Calculated properties

We ran GGA-PBEsol on a single quintuple layer of Ga2S2Se in the α-In2Se3 type with S-Ga-S-Ga-Se atomic sheets from the bottom (reversed form (fourfold metal on top), relaxed cell, vs. polar form with fourfold metal at bottom) (remark: not checked against measurements) and found that its energy measured from that of the polar configuration is 30.16 meV per 5-atom cell.